Calculated properties

otherwise Cl-covered Si(001)-2×1, reaction In(CH3)3(g) → In(CH3)2* + CH3* (dissociative adsorption) at the two atoms of one dimer (bare Si and bare Si), 2.36 nm² cell by r2SCAN+rVV10 => final length of the In-Si bond formed in the reaction 2.64 angstrom, final length of the C-Si bond formed in the reaction 1.88 angstrom